[hybrid DFT (HSE06)] BiNa2Fr (space group Pmmn): calculated least direct gap = 0.24 eV, calculated band gap with spin-orbit coupling = 0.00 eV
[hybrid DFT (HSE06)] CePb2F8 (space group C2/m): calculated least direct gap = 2.64 eV, calculated band gap with spin-orbit coupling = 2.53 eV, calculated least direct gap with spin-orbit coupling = 2.55 eV